Crystal  Space group  Case  Method  Remark  Result  experiment
Sn₃Ti₄Y₄Ge  I4mm, #107  -  PBEsol  -  volume 22.6 Å³/atom  -
rocksalt magnesium selenide  -  -  WC  -  volume 20.3 Å³/atom  -
SnRh₂Fe  I4/mmm, #139  -  rev-vdW-DF2  not the ground state  volume 14.9 Å³/atom  -
Cd₂Ba₂P₂O  I4/mmm, #139  -  SCAN  doubtful: it includes the strain energy of another functional's geometry  formation energy -1.05 eV/atom  -
SrGeSeO6  P312  on the lattice of SrGeTeO6  DD-r2SCANH  -  computed smallest direct gap 5.586 eV  -
PbCs₂Cl₄Br₂  I4/mmm, #139  -  HSE06  -  computed smallest direct gap 2.184 eV  -
strontium hexafluoroplumbate (SrPbF₆)  R3̄, #148  +4.5% [11̄00]/[112̄0] shear strain  PBEsol  doubtful: the cells may differ in a second way, such as a distortion that only some of them made, so their differences needn't come from the stated change  static dielectric constant 5.3  -
AlGa₃In₃As₇  R3m, #160  -  HISS  -  computed smallest direct gap 0.969 eV  -
AuAg₃La₂Si₄  C222, #21  -  PBEsol  -  longitudinal speed of sound in a polycrystal 4.941 km/s; transverse speed of sound in a polycrystal 2.798 km/s; elastic Debye temperature 346.8 K  -
NiRbSe₂  I4̄m2, #119  -  r2SCAN+rVV10  -  density of states within about 0.2 eV of the Fermi level 0.664 states/eV per atom; mean Fermi velocity 4.166 10⁵ m/s  -
face-centered cubic palladium  -  -1.6% (110) biaxial strain  r2SCAN  -  density 11.96 g/cm³; mean distance to the nearest neighbour 2.720 Å; shortest distance from Pd to its first shell of neighbours 2.720 Å; longest distance from Pd to its first shell of neighbours 2.824 Å; strain normal to the (110) plane 2.174 %  unstrained Pd (cubic, Fm-3m): density 11.97 g/cm³ (273.15 K)
ZnVCaF₆  P312, #149  +3.6% biaxial strain parallel to (0001), zero out-of-plane strain  LDA+U  -  net magnetic moment 0.33 μB/atom  -